{"compound": "AsVO4", "space_group": "Cmcm", "method": "CHGNet 0.3.0 (machine-learned potential)", "cell volume per atom [Å3/atom]": 12}
{"compound": "CaCu5-type Cu5Y", "method": "GGA-PBE", "DOS at E_F [states/eV per atom]": 0.551}
{"compound": "AgAlSSe", "space_group": "R3m", "system": "(0001) in-plane biaxial strain of +3%, no out-of-plane cell relaxation", "method": "revPBE+D3(BJ)", "remark": "without LO-TO splitting", "top zone-centre optical mode [cm^-1]": 522}
{"compound": "ordered Ta0.4Nb0.6C", "space_group": "R-3m", "method": "r²SCAN+D3(BJ)-ATM", "remark": "doubtful: it includes the strain energy of another functional's geometry", "E_f [eV atom⁻¹]": -0.7}
{"compound": "Zr3WGe3Si5", "space_group": "P2", "method": "r²SCAN", "D(E) averaged from about 0.4 eV below to about 0.4 eV above E_F [states/eV per atom]": 0.263}
{"compound": "Ga5GeSn2", "space_group": "P3m1", "method": "PET-MAD-S 1.6 (machine-learned potential)", "cell volume per atom [Å3/atom]": 24}
{"compound": "CdZnS2", "space_group": "P3m1", "method": "PET-OMAD-S (machine-learned potential)", "c44 [GPa]": 20.17, "ν_H": 0.342, "speed of sound (longitudinal, polycrystalline) [km/s]": 4.597, "v_t (polycrystal) [km/s]": 2.251, "θ_D from elastic constants [K]": 269.1}
{"compound": "Mg6O7Zn", "space_group": "R-3m", "system": "uniaxially strained by -1.6% along [0001]", "method": "GGA-PBE", "cell volume per atom [Å3/atom]": 10}
{"compound": "KMnO4Sb", "space_group": "R-3", "method": "r²SCAN", "maximum atom-resolved spin moment [μ_B]": 4.500}
{"compound": "Ga3In5S3Se5", "space_group": "Pm", "system": "+1% isotropic strain within the (001) plane", "method": "PBE+D3(BJ)", "CBM effective mass [mₑ]": 0.09}
{"compound": "Hf3MoN6Ti2", "space_group": "C2/m", "method": "optB88-vdW", "D(E) averaged from about 0.4 eV below to about 0.4 eV above E_F [states/eV per atom]": 0.441}
{"compound": "GaGeSc3", "space_group": "Pm-3m", "method": "PET-OMAD-S (machine-learned potential)", "lowest ω_opt(Γ) (< 0 if imaginary) [cm^-1]": -34.87}
{"compound": "InO3Sc", "space_group": "R32", "method": "GGA-PBE", "remark": "doubtful: it includes the strain energy of another functional's geometry", "E_f [eV atom⁻¹]": -2.5}
{"compound": "BiCuO2", "space_group": "P3m1", "system": "at p = 4 GPa", "method": "GW (G0W0@PBE)", "calculated VBM–CBM gap [eV]": 1.4}
{"compound": "As3Ga2In4Sb3", "space_group": "P-4m2", "method": "GGA-PBE", "a-axis length [Å]": 4.433, "length of lattice vector c [Å]": 18.88, "density [g/cm3]": 5.322, "mean distance to the closest neighbouring atom [Å]": 2.670, "shortest Sb–X distance (X in the first shell) [Å]": 2.691, "distance from antimony to the furthest atom in its first coordination sphere [Å]": 2.828}
{"compound": "CaIn2Si2", "space_group": "P4mm", "system": "+1% isotropic strain within the (001) plane", "method": "WC", "remark": "doubtful", "D(E) averaged from about 0.2 eV below to about 0.2 eV above E_F [states/eV per atom]": 0.193}